Simulation summary

At the LAK level, Pb on the Bi site in a sheet of BiSbS₃ (1 of 4 replaced) (remark: doubtful) shows a net spin magnetisation per cell of 0.986 μB.